| formula | symmetry | system | functional | remark | result |
|---|---|---|---|---|---|
| ZrSi2 | Cmcm, #63 | substitutional molybdenum on the zirconium site (MoZr) | optB86b-vdW on r2SCAN geometries | not checked against measurements | dissolution energy of Mo with elemental bulk Mo and Zr as reference states 2.24 eV |
| Al3Sc | Pm-3m, #221 | substitutional cadmium on the scandium site (CdSc) | DFT (r2SCAN) | not checked against measurements | dissolution energy of Cd with elemental bulk Cd and Sc as reference states 3.51 eV |
| Ti2AlC | P63/mmc, #194 | substitutional lanthanum on the aluminum site (LaAl) | DFT (r2SCAN) | not checked against measurements | dissolution energy of La with elemental bulk La and Al as reference states 2.02 eV |
| Mo2C | Pbcn, #60 | substitutional platinum on the carbon site (PtC) | optB86b-vdW on r2SCAN geometries | not checked against measurements | Pt impurity formation energy, referenced to bulk Pt and diamond 5.18 eV |